Calculated properties

compound & symmetry & system & functional & remark & result & experimental value \\
\hline
monoclinic RuMo (100) & C2 & film thickness 7.0 Å & r2SCAN & - & WF 4.3 eV & - \\
seligmannite PbCuAsS₃ & - & substitutional chlorine on the sulfur site (Cl_S) (site 3 of 4), 1 in every 12 substituted & MS0 & - & total spin magnetic moment of the cell 1 μB; largest atomic spin magnetic moment 0.321 μB & - \\
orthorhombic FeSr₂O₃ (001) & Immm & film thickness 12.4 Å & PET-OMat-S (machine-learned potential) & - & E_surf 0.6 J m⁻² & - \\
Ti2CoCu3Al2 & Pm & Ga substituting for Al (5-fold site), 1 in 8 & r2SCAN+rVV10+SOC & - & density of electronic states g(E) within roughly 0.4 eV on either side of the Fermi level 0.636 states/eV per atom & - \\
monoclinic gallium(II) selenide & C2/m & freestanding sheet, 1 monolayer & HSE06+D3(BJ) & - & electron affinity 3.2 eV & GaSe (phase not stated): electron affinity = 3.35 eV \\
trigonal MoHfGe & P31m & - & r2SCAN & - & lattice parameter along the a axis 7.137 Å; lattice parameter c 3.486 Å & - \\
monoclinic Rh₂CrTe₄ & C2/m & - & PBEsol & - & density of electronic states g(E) within roughly 0.2 eV on either side of the Fermi level 0.665 states/eV per atom; spin polarization P close to the Fermi level 1.02 %; largest atomic spin magnetic moment 2.870 μB & - \\
tetragonal GaMg₈ (001) & I4/mmm & film thickness 4.4 Å & r2SCAN & - & ⟨d_NN⟩ 2.890 Å; geometric slab thickness excluding atomic radii 2.453 Å; shortest interatomic distance 2.797 Å & - \\
tetragonal In₃Sc₃Y₂N₈ & P4̄m2 & neutral yttrium on the indium site (Y_In) (site 3 of 3), 32-site supercell, all Δμ = 0 relative to the elemental phases & r2SCAN+D3(BJ)-ATM & - & formation enthalpy -4.2 eV & - \\
monoclinic Mo₁₀Ta & C2/m & - & rev-vdW-DF2 & - & calculated band-gap energy 0.0 eV & - \\
AlPdZr₂ & - & film, in (110) orientation,, ≈11-Å-thick layer & r2SCAN & - & density of electronic states g(E) within roughly 0.2 eV on either side of the Fermi level 0.685 states/eV per atom & - \\
orthorhombic Mo₄WTa (100) & Cmmm & film thickness 6.7 Å & MS-PBEl & - & WF 4.6 eV & - \\
rhombohedral Y₈As₃Te₄Se & R3̄m & neutral yttrium vacancy (V_Y) (next to 3 As and 3 Te), 32-site supercell, all Δμ = 0 relative to the elemental phases & PBEsol & doubtful & formation enthalpy 2.6 eV & - \\
monoclinic AgCsTeS₃ & P2₁/c & - & PBEsol & - & θ_D^el 167.2 K & - \\
hexagonal Ru₂Mo (0001) & P6₃/mmc & film thickness 6.5 Å & r2SCAN & - & density of electronic states g(E) within roughly 0.2 eV on either side of the Fermi level 1.331 states/eV per atom & - \\
α-FeSO4 & Cmcm & - & r2SCAN & - & largest atomic spin magnetic moment 3.538 μB & ordered moment = 4.1 μB (orthorhombic, for Fe, 4.2 K) \\